Calculated properties

| crystal | symmetry | case | theory | remark | result | experiment |
|---|---|---|---|---|---|---|
| Pb4 S2 Se3 Sn1 | R3̄m | (112̄0) surface plane, 6.5 Å thick film | revTPSS | doubtful: it includes the strain energy of another functional's geometry | surface energy per unit area 0.51 J m⁻² | - |
| dhcp Ag | - | (101̄0) surface plane, 4.9 Å thick film | PBEsol | - | E_vac − EF 4.60 eV | Ag (phase not stated): work function = 4.26 eV (relatively uncertain value, photoemission) |
| Ge1 N4 Si2 | P2₁/m | (010) surface plane, 6.0 Å thick film | HSE06@PBE | - | computed bandgap energy 2.96 eV | - |
| Bi1 Co1 Ti1 | F4̄3m | (110) surface plane, 6.3 Å thick film | LAK | - | CBM depth below vacuum 4.00 eV | - |
| ordered Sc₀.₅Al₀.₅N | P3̄m1 | Hf_Sc defect (site 1 of 2), sublattice concentration 1/12 | PBE | - | substitutional energy -0.01 eV | - |
| ordered InTe₀.₅Se₀.₅ | - | slab cut parallel to the (110) plane, approximately 9 Å thick, {100} in cubic notation, with lanthanum replacing the outermost indium | r2SCAN+SOC | - | density of electronic states g(E) within roughly 0.2 eV on either side of the Fermi level 0.308 states/eV per atom | - |
| Se1 Si2 Sr5 | P4/mmm | - | PBEsol | - | density of electronic states g(E) within roughly 0.4 eV on either side of the Fermi level 0.647 states/eV per atom | - |
| As1 S2 Sb2 | C2/m | (110) surface plane, 7.3 Å thick film | PBEsol | - | ionisation energy 5.23 eV | - |
| Si6 V1 W2 | Immm | (001) surface plane, 9.5 Å thick film | PBEsol | - | density of electronic states g(E) within roughly 0.2 eV on either side of the Fermi level 0.531 states/eV per atom | - |
| Ag1 Li1 Sb2 Sn1 | P4̄m2 | - | PBE+D3 | - | V/N 27.9 Å3/atom | - |
| Sn2HfGeN4 | Cm | Sb substituting for Ge, 1 in 4 | LDA | doubtful: the moment doesn't fit the electron count, so bands are partly filled on this k-mesh | total magnetization of the cell 0.846 Bohr magnetons; largest atomic spin magnetic moment 0.105 Bohr magnetons | - |
| Se1 Zn1 | - | slab cut parallel to the (110) plane, roughly 10 Å in thickness, outermost Se sites occupied by S | PBE+D3 | - | ionisation energy 5.72 eV | - |
| ordered Ta₀.₅Nb₀.₅C | C2/m | - | PBE | - | V/N 11.2 Å3/atom | - |
| ScGaN2 | Pmmn | (010) surface, 6.7 Å film | PBE | - | CBM depth below vacuum 2.56 eV | - |
| Ru | Fm3̄m | - | PBE | - | unit cell dimension a 3.810 Å; mass density 12.14 g/cm3; average nearest-neighbor distance 2.694 Å; average bond length from Ru to its 12 closest atoms 2.694 Å | Ru (hexagonal, P63/mmc): density = 12.45 g/cm³ |
| Zn2GeSiN4 | Pc | neutral Ge-on-Zn antisite (site 1 of 2), 32-atom cell | PBE0@PBE | - | computed E_gap (HOMO-LUMO) 2.542 eV | - |
| 6H-ZnS | - | (101̄0) surface plane, 10.9 Å thick film | HSE06@PBE | - | computed bandgap energy 2.14 eV | bulk ZnS (6H, P63mc): band gap = 3.84 eV |
| Ti2 W3 | C2/m | (100) surface plane, 6.4 Å thick film | rev-vdW-DF2 | - | E_vac − EF 4.64 eV | - |
| In1 O3 Sc1 | R32 | - | SevenNet-l3i5+D3(BJ) (machine-learned potential) | - | E_form -2.61 eV atom⁻¹ | - |
| C1 Hf4 N3 | R3̄m | P_N defect (site 1 of 2), sublattice concentration 1/12 | r2SCAN | - | density of electronic states g(E) within roughly 0.4 eV on either side of the Fermi level 0.232 states/eV per atom | - |
| alpha-Sn | Fd3̄m | (110) surface plane, H-capped slab of thickness 11.7 Å | rVV10 | - | ionisation energy 4.64 eV | - |
| C5 Si3 Ti2 | R3m | neutral v_C defect (site 4 of 5), 40-atom simulation cell | PBEsol | - | average displacement of first-nearest-neighbor atoms away from the defect site -0.037 Å; maximum displacement of a host atom from its unrelaxed position 0.076 Å | - |
| ordered Ga₀.₇₅Al₀.₂₅As | Cm | (010) surface plane, 10.2 Å thick film | PBE | - | ionisation energy 5.04 eV | - |
| N2 O1 Si1 Ti1 | Cc | - | MACE-MPA-0 (machine-learned potential) | - | V/N 14.4 Å3/atom | - |
| ordered Cd₀.₅Zn₀.₅Te | I4̄2d | (110) surface plane, 11.1 Å thick film | PBE+D3(BJ) | - | computed bandgap energy 1.59 eV | - |
| cubic BaTiO3 | Pm-3m | - | PBEsol | - | average electron effective mass 0.57 mₑ | BaTiO3 (phase not stated): electron mass = 10 m_e (smallest effective mass, slightly oxygen-deficient) |
| N2 O1 Si2 | - | slab cut parallel to the (110) plane, roughly 9 Å in thickness, outermost N sites occupied by P | HSE06@PBE | - | ionisation energy 6.41 eV | - |
| Sn2Ge2SeS7 | - | sheet | PBE+D3+SOC | doubtful: it includes the strain energy of another functional's geometry | E_form -0.27 eV atom⁻¹ | - |
| C1 Si5 Sn2 | Cmm2 | neutral v_Si defect (site 2 of 3), 32-atom cell, chemical potentials of the pure elements | PET-OMAD-S (machine-learned potential) | - | E_form 0.91 eV | - |
| Ca1 F4 Zn1 | C2/c | neutral Cuᵢ defect, 24-atom simulation cell | r2SCAN | - | maximum displacement of a host atom from its unrelaxed position 0.859 Å | - |
| ordered Sn₀.₂₅Si₀.₂₅Ge₀.₅ | Fmm2 | - | PBEsol | - | V/N 20.2 Å3/atom | - |
| graphite (C) | P6₃/mmc | neutral Liᵢ defect, 48-atom cell, chemical potentials of the pure elements | rVV10 | doubtful | E_form 0.12 eV | - |